An O atom (bonded to 3 In and 1 Ga; 3.69 Å from the defect) at interstitial H (charge +1; as a hydroxyl; nearest metals Ga at 2.5 Å, In at 2.6 Å, In at 2.7 Å, In at 2.9 Å and Ga at 2.9 Å) in non-crystalline InGaZnO₄ was studied in r²SCAN (remark: not checked against measurements; a learned potential made the glass; includes a lasting rearrangement of the glass; without the cell's charged background, about 0.2 eV higher per unit of positive charge; with the core hole its sign may differ), where its initial-state oxygen 1s core-electron binding energy minus its mean value in the film without defects equals 0.16 eV and its initial-state contribution to the O 1s binding energy shift, referenced to the same atom with no defect present equals 0.04 eV.